DFT results

Formula; Space group; Theory; Result
SrPt2Zn; R-3m; r2SCAN meta-GGA; "elastic constant (C11) 201 GPa; elastic constant (C12) 78.8 GPa; elastic constant (C13) 78.3 GPa; elastic constant (C33) 197 GPa; elastic constant (C44) 38.6 GPa; elastic constant (C14) 3.4 GPa"
BaEr2NiO5; Immm; r2SCAN+U; largest spin moment within a sphere without 4f moments 1.60 μB